Calculated properties

Task: estimate the MACE-MPA-0 (machine-learned potential) result for η-AuSn₄ (Ccce) (remark: without LO-TO splitting).
Answer: highest Γ-point phonon frequency 122 cm-1

Q: What does PBEsol give for tetragonal CaWSe₂O₂ (I4₁) (remark: doubtful)?
A: The hole eff. mass (directional harmonic avg.) is 1.505 m0.

Task: estimate the rVV10 result for monoclinic WRuN (P2/m) (remark: doubtful: it includes the strain energy of another functional's geometry).
Answer: formation energy per atom 0.05 eV atom⁻¹

Q: What does HSE06 give for cubic Pd₂LiSn (Fm3̄m)?
A: The electronic DOS in a window of about ±0.2 eV centered on the Fermi energy is 0.318 states/eV per atom and the average vF is 10.83 10⁵ m/s.

Q: What does HSE06 give for chalcopyrite ZnGeP2 (I-42d) (+2.25% shear strain between [100] and [001])?
A: The calculated Eg (direct) is 2.001 eV.
Experimentally, unstrained ZnGeP2 (chalcopyrite, I-42d) has a smallest direct gap of 2.37 eV (298 K).

Q: What does WC give for SrPtGe3 (I4mm)?
A: The electronic DOS in a window of about ±0.2 eV centered on the Fermi energy is 0.328 states/eV per atom.

Q: What does PBEsol give for cubic WNi₃ (Pm3̄n)?
A: The formation energy per atom is -0.09 eV atom⁻¹.

Task: estimate the r2SCAN result for orthorhombic Fe₅As (Cmmm) (remark: doubtful: it relaxed to a cell whose proportions differ from the given one's by over 8%).
Answer: magnetic moment per atom 2.24 Bohr magnetons per atom